PBEsol predicts that Si: the Si(001) surface with 1 N and 3 H added, structure 322ef9 has an energy from the start of -1.78 eV.